Simulation summary

According to RPBE ΔSCF on r2SCAN+rVV10 geometries, an F atom (bonded to 3 Co of the surface) of the adsorbed product of the step WF6 → WF5* + F* on pristine Co(0001) (coverage 1.19 per nm²) (remark: not checked against measurements; the product may have lower forms) has a ΔBE(F 1s) vs. F bonded to W in WF6(g) (adsorbate-free surface work function Φ added) of -4.60 eV.

At the DFT (LDA) level, Ruddlesden-Popper Sr5Ti4O13 with 1 Zr for Ti in 2 formula units (stress-free, space group C2, the ideal Ruddlesden-Popper cell's axes a ≤ b) (remark: the same calculation in PBEsol on the r2SCAN+rVV10 structure missed its lab check) shows an ion-clamped dielectric constant in the a direction of 5.67, a bb component of the electronic dielectric tensor of 5.67 and an ε∞ along c of 5.52.

According to PBEsol at r2SCAN's lattice, Sb on Si's site next to interstitial O in zinc-blende SiGe (F-43m) (an ordered alloy, charge -1, Cs symmetry, local vibrational mode: the highest of 8, an asymmetric Si-O-Si stretch) has a harmonic vibrational frequency (64-site supercell, single k-point) of 617 cm⁻¹.

At the DFT-r2SCAN level, a Ga atom (bonded to 5 O; 3.70 Å from the defect) at an O vacancy holding two H (charge +2; as one H on metal and a hydroxyl; the missing O was bonded to 1 In and 2 Ga; nearest metals Ga at 1.9 Å, In at 2.2 Å, Ga at 2.5 Å, Ga at 2.8 Å and Ga at 3.6 Å) in amorphous In-Ga-O with In:Ga = 1:2 (remark: such values missed their lab check; a learned potential made the glass) shows a ⁷¹Ga C_Q of -25.5 MHz and an EFG asymmetry parameter η of 0.59.

At the ωB97X-D3(BJ) level, the TS for the homogeneous vapor-phase exchange of ligands that converts GaH(C2H5)2 and SiH4 into GaH2(C2H5) and SiH3CH2CH3 (singlet path) shows a r_Si–C (forming bond) of 2.26 Å and a Si–C Mayer bond order (forming bond) of 0.54.

According to DD-RSH-CAM, Mn on Ge's site in rutile GeO2 (P42/mnm) has a nearest-neighbour Mn–O distance, charge state +1 of 1.81 Å, a Mn dopant offset from the lattice site at q = +1 of 0.13 Å, a nearest-neighbour Mn–O distance, charge state 0 of 1.88 Å, a Mn dopant offset from the lattice site at q = 0 of 0.00 Å, a nearest-neighbour Mn–O distance, charge state -1 of 1.92 Å and a Mn dopant offset from the lattice site at q = -1 of 0.00 Å.

According to PBE0-D3(BJ)/SMD//B3LYP-D4, the reaction producing GaCl3(H2O) plus Ga(OH)3(H2O) from Ga(OH)2(OGaCl2(H2O))(H2O) and HCl in aqueous medium (undissociated molecules at 1 mol/L in pure water, no explicit solvent) (remark: checked against only a few measurements) has a Gibbs free energy of reaction at 25 °C of -17.5 kJ mol⁻¹.

At the DFT-HSE06 level, v_Zn-v_Zn in ZnTe (#216) (in its lowest form at each charge) (remark: the pair may not be bound; an unsure charge correction; not checked against measurements) shows a ∂(ε(-3/-4) − E_VBM)/∂P of 17 meV/GPa and a pressure coefficient of EC − ε(-3/-4) of 93 meV/GPa.